{"formula": "In2PCl", "sg": "P-6m2, no. 187", "xc": "rev-vdW-DF2", "remark": "doubtful", "electron band mass [mₑ]": 0.77}
{"formula": "CdMnS2", "sg": "P-3m1, no. 164", "xc": "DFT-r2SCAN", "remark": "not the ground state", "electron band mass [mₑ]": 0.71}
{"formula": "GeS2", "sg": "P3221", "xc": "DFT (LDA)", "electron band mass [mₑ]": 0.50}
{"formula": "Ag3AsSe3", "sg": "R3c, no. 161", "case": "+2.25% (0001) biaxial strain", "xc": "DFT-PBEsol", "remark": "doubtful: the gap is so narrow that the bands may be inverted", "electron band mass [mₑ]": 0.20}
{"formula": "anatase TiO2", "sg": "I41/amd", "case": "+0.8% biaxial strain in the (100) plane", "xc": "DFT-r2SCAN", "electron band mass [mₑ]": 0.64, "observed": "unstrained TiO2 (anatase, I41/amd): electron mass 1 m_e (single crystal)"}
{"formula": "ordered Mg0.25Cd0.5Hg0.25S", "sg": "P3m1, no. 156", "xc": "revPBE", "electron band mass [mₑ]": 0.13}
{"formula": "Ga5AlN6", "sg": "R3", "case": "-2.4% biaxial strain in the (0001) plane, other dimensions held", "xc": "r2SCAN+rVV10", "electron band mass [mₑ]": 0.23}
{"formula": "Ga3PAs2", "sg": "Pmm2, no. 25", "xc": "DFT-PBEsol", "electron band mass [mₑ]": 0.05}
{"formula": "InAlS3", "sg": "P6_3/mmc, no. 194", "xc": "PBE+D3(BJ)", "electron band mass [mₑ]": 0.15}
{"formula": "ordered HfSn0.5Ge0.5O4", "sg": "Cmmm, no. 65", "case": "+1% (001) biaxial strain", "xc": "DFT-PBE", "electron band mass [mₑ]": 0.32}
{"formula": "BAl3PSbAs2", "sg": "Amm2", "xc": "DFT-PBE", "remark": "doubtful", "electron band mass [mₑ]": 0.25}
{"formula": "ZrMoO5", "sg": "Pm, no. 6", "case": "+0.5% (010) biaxial strain", "xc": "DFT-PBE", "remark": "doubtful: the k-points may have missed a band edge, or a crossing of bands", "electron band mass [mₑ]": 0.74}
{"formula": "Ca3ZnO4", "sg": "P4/mmm, no. 123", "xc": "r2SCAN+rVV10", "electron band mass [mₑ]": 0.41}
{"formula": "TeSe2", "sg": "P4_32_12, no. 96", "case": "+2% (110) biaxial strain", "xc": "SCAN", "electron band mass [mₑ]": 0.28}
{"formula": "TiSi2O6", "sg": "C222, no. 21", "xc": "DFT-PBEsol", "remark": "doubtful", "electron band mass [mₑ]": 3.16}
{"formula": "SiC3", "sg": "Imm2, no. 44", "case": "under uniaxial strain of +3% in the [100] direction, other dimensions fixed", "xc": "DFT-PBEsol", "remark": "doubtful", "electron band mass [mₑ]": 0.45}
{"formula": "ScInAlN3", "sg": "Imm2, no. 44", "xc": "DFT (LDA)", "electron band mass [mₑ]": 0.52}
{"formula": "ordered PbZr0.5Ti0.5O3", "sg": "R3m, no. 160", "case": "-1% (0001) biaxial strain", "xc": "DFT (LDA)", "electron band mass [mₑ]": 1.20}
{"formula": "ordered Al0.5InGa0.5O3", "sg": "R3, no. 146", "xc": "DFT-PBEsol", "electron band mass [mₑ]": 0.22}
{"formula": "La2PbHfO6", "sg": "R-3, no. 148", "xc": "PBE+U", "electron band mass [mₑ]": 2.15}
{"formula": "Ga2Al2SnO8", "sg": "C2/m", "case": "+2% uniaxial strain along [001]", "xc": "revPBE", "electron band mass [mₑ]": 0.31}
{"formula": "Ba2ZrSnO6", "sg": "P4/mmm", "case": "+0.5% uniaxial strain along [100]", "xc": "rSCAN", "electron band mass [mₑ]": 0.33}
{"formula": "Mg4Zn3O7", "sg": "R-3m, no. 166", "case": "+3% [1-100] uniaxial strain", "xc": "DFT-r2SCAN", "electron band mass [mₑ]": 0.38}
{"formula": "diantimony trisulfide (Sb2S3)", "case": "free-standing 2D crystal", "xc": "revPBE+D3(BJ)", "electron band mass [mₑ]": 0.24}
{"formula": "AlB3N3P", "sg": "Cm, no. 8", "xc": "GFN1-xTB (tight binding)", "electron band mass [mₑ]": 1.07}
{"formula": "Y3Sc3InN7", "sg": "R3m, no. 160", "xc": "DFT-PBE", "electron band mass [mₑ]": 0.31}
{"formula": "ordered PbSe0.5Te0.5", "sg": "Pm, no. 6", "xc": "DFT-r2SCAN", "remark": "doubtful", "electron band mass [mₑ]": 0.16}
{"formula": "Li6SbBi", "sg": "R-3m, no. 166", "case": "+1% (0001) biaxial strain", "xc": "DFT-PBEsol", "electron band mass [mₑ]": 0.34}
{"formula": "ordered Mg0.375Cd0.25Zn0.375Te", "sg": "Cmm2, no. 35", "xc": "PBE+D3(BJ)", "electron band mass [mₑ]": 0.12}
{"formula": "scandium orthoaluminate (ScAlO3)", "sg": "C2/m, no. 12", "xc": "DFT-PBE", "remark": "doubtful", "electron band mass [mₑ]": 1.45}
{"formula": "ordered Mg0.5Zn0.25Cd0.25O", "sg": "P-4m2, no. 115", "case": "-1% [110] uniaxial strain", "xc": "RPBE", "electron band mass [mₑ]": 0.25}
{"formula": "Zn7S6Se", "sg": "Imm2, no. 44", "xc": "DFT-PBEsol", "electron band mass [mₑ]": 0.16}